* clean Rh(111), surface Rh atom (bonded to 9 Rh, and to O of the adsorbate; level with the adsorbate-free surface's top heavy atom; one of 3 alike) beside intact adsorbed OH, coverage 1.01 × 10¹⁴ cm⁻²: r2SCAN on r2SCAN+rVV10 geometries Bader charge of Rh (ground state) 0.12 e, Bader charge of Rh (with the core hole, counting its charge) 0.00 e
* one Rh atom on free-standing graphene with a 21.8° tilt boundary of pentagons and heptagons, where it lands: r2SCAN+rVV10 Bader charge of Rh 0.33 e, Hirshfeld moment of Rh 0.71 μB, net spin moment 1 μB, shortest Rh-C distance 2.10 Å